{"formula": "Rb2CuBeCl6", "sg": "P21/m", "xc": "r2SCAN+rVV10", "formation energy [eV/atom]": -1.7}
{"formula": "half-Heusler MnPdTe", "xc": "r2SCAN+rVV10", "density [g/cm3]": 7.72, "formation energy with respect to competing phases [meV/atom]": 46, "cohesive energy [eV/atom]": 3.92, "density of states at the Fermi level [per eV per atom]": 0.02}
{"formula": "Hf2AlN MAX phase", "sg": "P63/mmc, no. 194", "xc": "r2SCAN", "density [g/cm3]": 10.57, "formation energy with respect to competing phases [meV/atom]": 26, "cohesive energy [eV/atom]": 6.45, "density of states at the Fermi level [per eV per atom]": 0.32}
{"formula": "orthorhombic AgBaSmTe3", "sg": "Cmcm, no. 63", "case": "without spin polarization", "xc": "PBE", "density [g/cm3]": 6.41}
{"formula": "triclinic K2Te7", "sg": "P-1, no. 2", "case": "without spin polarization", "xc": "r2SCAN+rVV10", "density [g/cm3]": 5.05, "cohesive energy [eV/atom]": 2.61}
{"formula": "monoclinic KSc2InS4", "sg": "P2/m, no. 10", "xc": "HSEsol", "calculated lowest direct bandgap [eV]": 1.52, "density [g/cm3]": 3.49, "formation energy with respect to competing phases [meV/atom]": 40}
{"formula": "orthorhombic TmMg5Tl3", "sg": "Amm2, no. 38", "xc": "r2SCAN", "remark": "4f moments left out", "magnetic moment [μB per atom]": 0.0}
{"formula": "alpha-LiBi", "xc": "r2SCAN", "density [g/cm3]": 7.48, "formation energy with respect to competing phases [meV/atom]": 20, "density of states at the Fermi level [per eV per atom]": 0.31, "measured": "density 7.43 g/cm³ (tetragonal, X-ray)"}
{"formula": "tetragonal bismuth oxysulphide", "sg": "I4/mmm, no. 139", "xc": "r2SCAN", "density [g/cm3]": 9.03, "formation energy with respect to competing phases [meV/atom]": -25, "cohesive energy [eV/atom]": 3.68}
{"formula": "tetragonal BiUSe", "sg": "P4/nmm, no. 129", "xc": "r2SCAN", "density [g/cm3]": 10.32, "formation energy with respect to competing phases [meV/atom]": -34, "cohesive energy [eV/atom]": 4.50, "density of states at the Fermi level [per eV per atom]": 0.40}
{"formula": "TiNi6Si", "sg": "Fm-3m", "xc": "r2SCAN", "calculated VBM–CBM gap [eV]": 0.0}
{"formula": "tetragonal CaFeO2", "sg": "P-4m2, no. 115", "xc": "r2SCAN+U+rVV10", "magnetic moment [μB per atom]": 0.0}
{"formula": "monoclinic NaSi2BO6", "sg": "C2, no. 5", "xc": "r2SCAN", "formation energy [eV/atom]": -2.7}
{"formula": "rhombohedral Sr2Au6Zn3", "sg": "R-3c, no. 167", "xc": "r2SCAN", "cell volume per atom [Å3/atom]": 20}
{"formula": "cubic Cs2CdPdBr6", "sg": "Fm-3m, no. 225", "xc": "r2SCAN+rVV10", "cell volume per atom [Å3/atom]": 31}
{"formula": "monoclinic BaSnS2", "sg": "Cc, no. 9", "xc": "r2SCAN+rVV10", "density [g/cm3]": 4.51, "formation energy with respect to competing phases [meV/atom]": 16, "cohesive energy [eV/atom]": 4.48, "measured": "BaSnS2 (monoclinic, P21/c): density 4.65 g/cm³ (calculated from X-ray cell)"}
{"formula": "CsLiZn2Br6", "sg": "P1", "xc": "r2SCAN+rVV10", "G [GPa]": 7.7, "E [GPa]": 20}
{"formula": "10H-carborundum", "sg": "P3m1, no. 156", "xc": "PBE", "magnetic moment [μB per atom]": 0.0}
{"formula": "rhombohedral RbBiTi2O6", "sg": "R3m, no. 160", "xc": "r2SCAN+rVV10", "formation energy [eV/atom]": -2.7}
{"formula": "orthorhombic indium sesquioxide", "sg": "Pnma, no. 62", "xc": "r2SCAN", "density [g/cm3]": 7.78, "formation energy with respect to competing phases [meV/atom]": 223, "cohesive energy [eV/atom]": 4.29, "measured": "In2O3 (Ia-3): cohesive energy 4.46 eV per atom (heats of formation); In2O3 (cubic, Ia-3): density 7.18 g/cm³ (298 K)"}
{"formula": "hexagonal FeInO3", "xc": "r2SCAN", "density [g/cm3]": 6.19, "formation energy with respect to competing phases [meV/atom]": 13, "cohesive energy [eV/atom]": 4.87}
{"formula": "orthorhombic CsRaI3", "sg": "Cmcm, no. 63", "xc": "r2SCAN+rVV10", "magnetic moment [μB per atom]": 0.0}
{"formula": "ScVCl4", "sg": "P2/c", "xc": "r2SCAN+U+rVV10", "remark": "the magnetic order is undecided", "maximum local moment m_max [μB]": 2.29, "magnetization [T]": 0.17, "abs((N_↑ − N_↓)/(N_↑ + N_↓)) at E_F [%]": 100, "energy of the lowest non-ferromagnetic order relative to the ferromagnetic state [meV per magnetic atom]": 0.0}
{"formula": "KTaS3", "sg": "Cmc21", "xc": "HSE06", "formation energy [eV/atom]": -1.2}